DFT results

- amorphous Ta2O5 surface with an OH density of 4.7 nm⁻², inhibitor layer of butylphosphonic acid (bound by BuPO3H2 + OH* → PC4H10O3* + H2O), inhibitor coverage 0.8 nm⁻² (molecules), 1.27 nm² cell: r2SCAN+rVV10 (remark: one patch of a glass that a learned potential made; sensitive to the site; the slab has a lower form) mean O-Ta bond length to the surface 2.13 Å, mean Bader charge summed over the atoms of a molecule's largest adsorbed fragment -0.66 e, Δμ per cell vs. the uninhibited surface (positive for positive end outward) -0.03 e Å